formula & space group & system & method & remark & result & measured \\
\hline
Sr$_{7}$In$_{3}$O$_{2}$ & Cmmm, orthorhombic & - & r²SCAN & - & volumetric mass density 4.80 g/cc; formation energy ΔE$_{cp}$ relative to the most competing phases 6 meV per atom; crystal binding energy relative to isolated atoms 3.43 eV per atom; DOS at E$_{F}$ 0.32 per eV per atom & - \\
Fm-3m TiN(100) on Pm-3m SrTiO3(100), fit 2 & - & - & r2SCAN+rVV10 & - & minimum interfacial distance 1.98 Å; interface dipole barrier -1.15 eV & - \\
cubic Ir(110)/orthorhombic BaSiN$_{2}$(010) & - & - & r2SCAN+rVV10 & this method failed a lab check: work of separation & work of separation 1.42 J/m^2 & - \\
P42/mnm MoO2(101) on P42/mnm SnO2(101) & - & - & r2SCAN+rVV10 & - & minimum interfacial distance 2.04 Å; interface dipole barrier -2.10 eV & - \\
zircon-type HfSiO$_{4}$(100)/zircon-type ZrSiO$_{4}$(100) & - & - & r2SCAN+rVV10 & - & work of separation 2.67 J/m^2; minimum interfacial distance 2.11 Å; interface dipole barrier 0.0359 eV & - \\
interface of Ca$_{0.5}$Pb$_{0.5}$HfO$_{3}$ with NaSbO$_{3}$, coherently strained to (001)-oriented TbScO$_{3}$ & - & - & a dielectric-dependent hybrid with spin–orbit coupling & this method failed a lab check: barrier for electrons & E$_{c}$(second layer) - E$_{c}$(first layer) -3.03 eV & - \\
R-3 CaPdF6(01-12) on R-3c InF3(01-12) & - & - & r2SCAN+rVV10 with HSE06 band edges & - & E$_{v}$(film) - E$_{v}$(substrate) 0.786 eV; E$_{c}$(film) - E$_{c}$(substrate) -1.22 eV & - \\
Y$_{2}$O$_{2}$(O$_{2}$) & P3$_{1}$21, trigonal & - & r²SCAN & - & ε$_{∞}$ (r2SCAN) 3.89 & - \\
rhombohedral Bi$_{3}$Se$_{4}$(0001)/orthorhombic MoO$_{3}$(100) & - & - & r2SCAN+rVV10 & - & minimum interfacial distance 3.03 Å; interface dipole barrier -1.65 eV & - \\
TiAl on a GaP(110) substrate & - & - & r2SCAN with HSE06 band edges & this method failed a lab check: a barrier's change between two contacts on one III–V crystal; this method failed a lab check: a barrier's change between two nitrides or other such compounds on Si or Ge & n-type Schottky barrier 0.883 eV; p-type Schottky barrier 1.35 eV & - \\
SiC(110) [F$\bar{4}$3m]/cubic La$_{2}$Hf$_{2}$O$_{7}$(110) heterostructure & - & - & r2SCAN+rVV10 with HSE06 band edges & - & E$_{v}$(film) - E$_{v}$(substrate) 1.35 eV; E$_{c}$(film) - E$_{c}$(substrate) -2.33 eV & - \\
hexagonal Ru(10$\bar{1}$1)/orthorhombic ScAlN$_{2}$(110) [wurtzite (10-10)] & - & - & r2SCAN+rVV10 & this method failed a lab check: work of separation & work of separation 2.92 J/m^2 & - \\
Fm-3m K2O(110) on I4/mmm SrO2(001) & - & - & r2SCAN+rVV10 & - & work of separation 0.591 J/m^2; minimum interfacial distance 2.43 Å; interface dipole barrier -1.61 eV & - \\
L12 CuAu$_{3}$(110)/cubic CaO(100) & - & - & r2SCAN+rVV10 & - & minimum interfacial distance 1.96 Å; interface dipole barrier 2.24 eV & - \\
cubic RbI(100)/orthorhombic GeAsSe(001) heterostructure & - & - & r2SCAN+rVV10 with HSE06 band edges & - & E$_{v}$(film) - E$_{v}$(substrate) 0.0499 eV; E$_{c}$(film) - E$_{c}$(substrate) 2.38 eV & - \\
LaRuSiO & P4/nmm, tetragonal & - & GGA-PBEsol & - & atomic volume 17.6 Å³ per atom & - \\
Zn0.125Cd0.875Se/ZnTe on Zn0.125Cd0.875Se(001) & - & - & HSE06 with spin–orbit coupling & - & E$_{c}$(second layer) - E$_{c}$(first layer) 1.36 eV; E$_{v}$(first layer) - E$_{v}$(second layer) -0.811 eV; calculated band gap E$_{g}$ of the first layer 1.45 eV; calculated band gap E$_{g}$ of the second layer 1.99 eV & - \\
cubic Mo$_{3}$Ga(100)/tetragonal Ti$_{5}$Si$_{4}$(001) & - & - & r2SCAN+rVV10 & - & work of separation 5.12 J/m^2; minimum interfacial distance 2.49 Å; work function difference (film minus the substrate) -0.259 eV & - \\
cubic Fe(110)/cubic ZnAl$_{2}$O$_{4}$(110), lattice match 2 & - & - & r2SCAN+rVV10 & - & minimum interfacial distance 1.96 Å; interface dipole barrier 0.174 eV & - \\
tetragonal SnO$_{2}$(100)/trigonal HfS$_{2}$(0001) & - & - & r2SCAN+rVV10 & - & work of separation 0.299 J/m^2; minimum interfacial distance 3.06 Å; interface dipole barrier 0.362 eV & - \\
cubic ScF$_{3}$(110)/hexagonal InGaO$_{3}$(11$\bar{2}$0) & - & - & r2SCAN+rVV10 & - & work of separation 1.22 J/m^2; minimum interfacial distance 1.85 Å; interface dipole barrier 3.03 eV & - \\
tetragonal LuPO$_{4}$(100)/zircon-type HfSiO$_{4}$(100) heterostructure & - & - & r2SCAN+rVV10 with HSE06 band edges & - & E$_{v}$(film) - E$_{v}$(substrate) -0.132 eV; E$_{c}$(film) - E$_{c}$(substrate) 0.868 eV & - \\
rock-salt MgO(100)/delafossite CuCrO$_{2}$(1$\bar{1}$02) heterostructure & - & - & r2SCAN+rVV10 with HSE06 band edges & - & E$_{v}$(film) - E$_{v}$(substrate) -1.94 eV; E$_{c}$(film) - E$_{c}$(substrate) 1.49 eV & - \\
c-boron nitride & - & partner: Ag(001) & r²SCAN & - & W$_{adh}$ with Ag(001) (DFT, r²SCAN) 0.19 J/m^2; adhesion-to-cohesion ratio for contact with silver (001) at the r²SCAN level 0.09; interface energy γ$_{int}$ with the (001) face of silver from r²SCAN 3.80 J/m^2 & - \\
trigonal Ta$_{2}$C(10$\bar{1}$0)/tetragonal TeO$_{2}$(101) & - & - & r2SCAN+rVV10 & - & minimum interfacial distance 1.87 Å; interface dipole barrier -0.624 eV & - \\
monolayer HfS$_{2}$ supported on VS$_{2}$ & - & - & r2SCAN+rVV10 & - & work of separation without relaxation 0.264 J/m^2; interfacial spacing 3.29 Å; WF of the contact 5.68 eV; vacuum level shift on adding the 2D layer -0.0577 eV & - \\
cubic NaCl(100)/tetragonal BaO$_{2}$(001) heterostructure, lattice match 2 & - & - & r2SCAN+rVV10 with HSE06 band edges & - & E$_{v}$(film) - E$_{v}$(substrate) -1.83 eV; E$_{c}$(film) - E$_{c}$(substrate) 0.997 eV & - \\
hexagonal TaS$_{2}$(0001)/hexagonal GaN(0001)B interface, lattice match 3 & - & - & r2SCAN+rVV10 with HSE06 band edges & this method failed a lab check: a barrier's change between two metals on one substrate & n-type Schottky barrier 2.77 eV; p-type Schottky barrier 0.428 eV & - \\
trigonal GeO$_{2}$(10$\bar{1}$1)/orthorhombic GaO$_{2}$H(100) & - & - & r2SCAN+rVV10 & - & work of separation 1.18 J/m^2; minimum interfacial distance 0.983 Å; interface dipole barrier 1.23 eV & - \\
hexagonal ZnO(10$\bar{1}$0)/rhombohedral ZnPtF$_{6}$(01$\bar{1}$2) heterostructure & - & - & r2SCAN+rVV10 with HSE06 band edges & - & E$_{v}$(film) - E$_{v}$(substrate) 1.19 eV; E$_{c}$(film) - E$_{c}$(substrate) -0.553 eV & - \\
AuPd/a-Al$_{2}$O$_{3}$ interface & - & - & r²SCAN & a learned potential made the glass; this method failed a lab check: effective work function on HfO₂ & Φ$_{m}$,eff 5.11 eV & - \\
alpha-trisilicon tetranitride & P31c, trigonal & - & r²SCAN & - & volumetric mass density 3.19 g/cc; formation energy ΔE$_{cp}$ relative to the most competing phases -497 meV per atom; crystal binding energy relative to isolated atoms 6.02 eV per atom & density = 3.2 g/cm³ (α, ceramic, hot pressed), cohesive energy = 3993.2 kJ/mol, or 5.9124 eV per atom (α) \\